First-principles data

Task: estimate the r2SCAN+rVV10 result for a Pca2_1 Hf0.5Zr0.5O2 (001) slab in vacuum (6 cation layers) (polarization parallel to c, Hf and Zr on alternate planes, 1×2 cell, 2 × (OH⁻ added at the polarization's positive face, H⁺ added at its negative face), 1 Ca substituting Hf and 1 O vacancy per 53 Å² cell, dopants in the outermost cation layer at the polarization's positive face) (remark: this method missed its lab check; includes a lasting rearrangement of the host; includes a rearrangement of a face with the dopants in the middle).
Answer: segregation energy from the film's middle (negative if favorable) -0.684 eV per Ca